| formula | system | functional | remark | result |
|---|---|---|---|---|
| gaseous ZrCl2(OSiH3) | name: dichloro(siloxo)zirconium | ωB97M-V//ωB97X-D3(BJ) | not checked against measurements | adiabatic electron affinity 1.18 eV |
| OH-terminated amorphous SiO₂ (4.1 OH nm⁻²) | band of the antisymmetric N-C stretch of CH3 bonded to N (mixed with the rock of CH3 bonded to N; one mode per cell) at the reacting site after the step O-H* + SiMe3(NMe2) → O-SiMe2(NMe2)* + CH4, 1.5 nm² per periodic cell | rev-vdW-DF2 | not checked against measurements; one small patch, and a learned potential made the glass; the product may have lower forms | infrared intensity (per cell, field normal to the surface) 11 km/mol |
| CH₃O adsorbate on Mo(110) | - | rev-vdW-DF2 | - | net Bader charge on the adsorbate -0.62 e; work function change on adsorption (one adsorbate per 1.12 nm²) -0.48 eV; highest harmonic wavenumber of the adsorbate 3017 cm-1 |
| 2×1-reconstructed Si(100) with both atoms of each dimer terminated by one H apiece | tetrakis(dimethylamido)molybdenum adsorbed, 1.18 nm² surface unit cell, gas-phase pressure of 10 Pa | transition-state theory on HSE06-D3(BJ)//r2SCAN+rVV10 | not checked against measurements; an electron probably moves on adsorption | log10 of the equilibrium fractional coverage by the intact molecule, ignoring reactions (250 °C) -7.1 |